Computed values

SiHCl3 adsorbed on bare hexagonal La2O3(0001), coverage 0.83 per nm², intact
functional: ωB97M-V//r²SCAN+rVV10
remark: not checked against measurements; at best metastable, as a reacted form is lower in r2SCAN+rVV10
adsorption energy (negative if bound): -1.60 eV

the gas-phase dissociation GeH3(hmds)⁺ → GeH3 + hmds⁺ (rearranged), hmds: bis(trimethylsilyl)amido
functional: ωB97M-V//ωB97X-D3(BJ)
remark: not checked against measurements
dissociation energy (T = 0 K): 1.28 eV

a-In–Ga–Zn–O with cation ratio In:Ga:Zn = 10:1:1, Zn atom (bonded to 4 O at 1.94 to 2.03 Å), quenched structure 5, no defects
functional: LAK on r²SCAN geometries
remark: such values missed their lab check; a learned potential made the glass
⁶⁷Zn quadrupolar coupling constant C_Q: 19.6 MHz

ionization of [Sc(C₂HO₄)(H₂O)₅]²⁺ in water to H⁺ and the conjugate base [Sc(C₂O₄)(H₂O)₅]⁺, ligand, in any protonation state: oxalate
functional: r²SCAN-D4/SMD//B3LYP-D4 with 12 explicit outer waters
remark: the same calculation in ωB97M-V/SMD missed its lab check; the method's mean absolute error on like measurements is 2.6 log units
−log K_a at 25 °C: -3.8

molybdenum mononitride in Pnma, #62, rhenium-for-molybdenum substitution
functional: r²SCAN
remark: not checked against measurements; the perfect host can distort, which makes this less sure
dissolution energy of Re with elemental bulk Re and Mo as reference states: 1.30 eV

InAl₃P₄ in P4̄3m, #215, sodium-for-aluminum substitution, ordered phase of the alloy
functional: r²SCAN with HSE06 band edges + a polaron self-interaction correction
remark: a charge may not be stable; such peaks were too low in GaN
luminescence peak if a centre of charge -1 captures an electron radiatively: 0.95 eV

fluorinated bixbyite Y₂O₃(111) surface (3.1 bridging F/nm²), S atom (in C2H5S; bonded to C, and to 3 Y of the surface) of reacted EtSH (split into C2H5S (on Y) and H (on O)), areal coverage of 0.52 per square nanometer
functional: r²SCAN on r²SCAN+rVV10 geometries
remark: other products may be lower
Bader charge on S in the ground state: -0.80 e
final-state partial charge on S from Bader analysis, including the charge of the core hole: -0.43 e
adsorbate Bader electron gain in the core-hole state (overstates charge transfer): 0.23

Al(CH₃)₂Cl* + RuCl₂(CO)₃* → Al(CH₃)₂Cl₂* + RuCl(CO)₃* on RuAl(110) (Al/Ru termination)
functional: harmonic transition-state theory on optB88-vdW//rev-vdW-DF2
remark: the same calculation in rev-vdW-DF2 missed its lab check on barriers; a bond is so stretched that an adsorbate may be little more than its pieces; only an estimate, as no saddle converged; further bonds break past the saddle
lg(k_rev/s⁻¹) at 300 °C, site-normalised, unit coverages: 10.1

the reaction SiH2I2* → SiHI2* + H* on Si-terminated NiSi2(111) precovered with 8.7 Cl per nm², 1.15 nm² cell
functional: optB88-vdW//rev-vdW-DF2
remark: the same calculation in rev-vdW-DF2 missed its lab check on clean surfaces' barriers; the surface itself rearranges; an adsorbed state may be short-lived; the layer rearranges into a higher form than its reference, and a lower one may exist
reverse activation energy relative to the separately adsorbed products: 1.16 eV

OH-terminated amorphous SiO₂ (4.1 OH nm⁻²), band of the skeletal bend at N bonded to two C and Hf (mixed with the skeletal bend at Hf bonded to two N and two O; one mode per cell) at the reacting site before the step O-H* + (O)2Hf(NEtMe)2* → (O)3Hf(NEtMe)* + HNEtMe (earlier: Hf(NEtMe)4 binds at O-H and loses NEtMe as HNEtMe, then the grafted group loses NEtMe as HNEtMe to another O-H), lateral cell size 1.5 nm²
functional: GGA-PBEsol
remark: such values missed their lab check in r2SCAN+rVV10; one small patch, and a learned potential made the glass
harmonic vibrational frequency: 422 cm-1

w-aluminium nitride, silicon-for-aluminum substitution neighboring an oxygen-for-nitrogen substitution, charge +1, spin 1/2, about Cs symmetry, nucleus: O with 3 Al at 1.82 Å, part of the defect, 2.6 Å from the atom with the most spin
functional: HSE
remark: this charge is never the stable one
smallest-magnitude principal value of the ¹⁷O hyperfine tensor: -135 MHz
¹⁷O HFC principal value A_ii (second largest in magnitude): -135 MHz
largest-magnitude principal value of the ¹⁷O hyperfine tensor: -194 MHz
A_iso^core(¹⁷O): 13.9 MHz

dimer-reconstructed Ge(100)-(2×1) surface, each dimer atom capped by one H, after uptake of 0.8 HF nm⁻², lateral cell area of 1.28 nm²
functional: r²SCAN+rVV10
remark: a rebuilt layer, which a real surface needn't reach
broken backbonds per supercell: 1

gaseous SiH(OH), name: hydrido(hydroxo)silicon
functional: binary-encounter-Bethe (BEB) theory on G0W0 levels//ωB97X-D3(BJ)
remark: not checked against measurements
σ_ion (total, electron impact, 70 eV): 5.92 Å²
σ_ion (total, electron impact, 100 eV): 5.66 Å²
σ_ion (total, electron impact, 200 eV): 4.42 Å²
σ_ion (total, electron impact, 500 eV): 2.56 Å²
σ_ion (total, electron impact, 1000 eV): 1.55 Å²

otherwise unpassivated InN(101̄0) surface, reaction OH* + H* → O* + H2(g) (elimination from an adsorbed fragment; the group's H leaves with the other site's H) at two bonded surface atoms (In-OH and N-H), 1.61 nm² slab cell
functional: rev-vdW-DF2//r²SCAN+rVV10
remark: not checked against measurements; its electronic state is in doubt; the path's product lies well above the lowest; the surface rearranged as it relaxed
reaction energy, final state = products on the surface before desorption: 4.58 eV
desorption energy of the gas-phase product: 0.08 eV

a Si dangling bond (backed by two Si and one O) near the interface of SiO2 on Si(001), 1.2 Å into the Si from interface 1, total charge 0, reaction: Si-H → bare Si + H on a nearby anion
functional: HSE06 + transition-state theory with a kT/h prefactor
remark: one path at one site in one model; this method missed its lab check
log10 of the zero-point-energy-corrected forward reaction frequency in Hz (s⁻¹) at 125 °C: -24.9
log10 of the zero-point-energy-corrected forward reaction frequency in Hz (s⁻¹) at 400 °C: -9.2

InAl₃As₄ in P4̄3m, #215, palladium-for-aluminum substitution, chemically ordered alloy, elemental reservoirs (Δμ_i = 0 for all species)
functional: HSE
remark: a hybrid suits this metal reservoir poorly; not checked against measurements
formation energy for E_F in the middle of the band gap: 2.12 eV
stable charge state q at midgap E_F: -1 e
formation energy at the VBM for charge state +1: 1.94 eV
formation energy at the VBM for charge state 0: 2.36 eV
formation energy at the VBM for charge state -1: 3.19 eV
formation energy at the VBM for charge state -2: 4.71 eV